Calculated properties

At the RPBE//r²SCAN+rVV10 level, the reaction C2H5* → C2H5(g) (desorption of a radical) at a surface Ga atom on otherwise uncovered (110) surface of GaAs (a neighbouring As bears nothing, 1.35 nm² cell) (remark: not checked against measurements) shows a desorption energy of 0.71 eV.